- MnCu2Ba2O2Se2 (I4/mmm, No. 139): MS1 (remark: doubtful: it includes the strain energy of another functional's geometry) formation energy from the elements -1.49 eV atom⁻¹